Q: What does transition-state theory on rev-vdW-DF2//r²SCAN+rVV10 give for the reaction O-H* + MoOCl4 → O-MoOCl3* + HCl on native-oxide model for ruthenium consisting of a disordered RuO2 layer on Ru(0001) with 3.8 OH per square nanometre (lateral cell area 1.57 nm², under 10 Pa of gas) (remark: this method missed its lab check on sticking probabilities; its electronic state is in doubt; one patch of a glass that a learned potential made; other bonds change too; with estimated vibrations)?
A: The log10 k_r (reverse reaction, k_r in s⁻¹) at 250 °C is 8.4 and the log10 of the probability of reaction per gas-surface collision at 250 °C is 0.0.

Task: estimate the RPBE ΔSCF on r²SCAN+rVV10 geometries result for an O atom (in ClMoO2; bonded to Mo; accepting an H bond from O; one of 2 alike) of the adsorbed product of the step O-H* + MoO2Cl2 → O-MoO2Cl* + HCl on TiN(111), with a full layer of O in the places of the next N, and H on one O in three (coverage 1.08 per nm²) (remark: its lab check passed, but had no case like this; an idealized termination; the product may have lower forms).
Answer: Fermi-referenced O 1s XPS binding energy calibrated to a single measured peak 530.39 eV